Si_Se in free-standing monolayer 2H-WSe$_2$ by HSE06 (remark: a lower bound, as the guest's own compounds aren't counted; not checked against measurements) -> energy of formation when neutral, tungsten-rich, taking silicon from its diamond-structure crystal 2.20 eV, energy of formation when neutral, selenium-rich, taking silicon from its diamond-structure crystal 3.17 eV